DFT results

When Ru3PdAl4 (Pmmm) is calculated with r2SCAN meta-GGA, the ρ is 8.01 g/cm^3, the E_compound − E_competing phases is 5 meV per atom, the cohesive energy E_c is 5.50 eV atom⁻¹ and the DOS at the Fermi level is 0.44 per eV per atom.